HSE06 predicts that polar Pca2₁ Hf0.5Zr0.5O2 with cation-site Al and anion-site H fractions of 6.25% and 3.12% respectively (stress-free, one quasi-random Hf15Zr15Al2O62H2 cell, single domain, axis 1 the long one and 3 along the polarization as counted from fluorite) (remark: not checked against measurements) has an elastic constant C11 of 326 GPa, an elastic constant C22 of 396 GPa, an elastic constant C33 of 396 GPa, an elastic constant C23 of 132 GPa, an elastic constant C13 of 96 GPa and an elastic constant C12 of 126 GPa.